DFT results

Compound, Symmetry, Theory, Total magnetic moment per atom [μB per atom]
BaCdZnAs2 (barium cadmium zinc arsenide), "Pnma, #62", HSE06+D3, 0.0
GaAlF6 (gallium aluminum fluoride), "C2/m, #12", r²SCAN, 0.0
Zn2SnGeP4, "I-4, #82", r²SCAN, 0.0
Ge9Si, "Cmcm, #63", r²SCAN, 0.0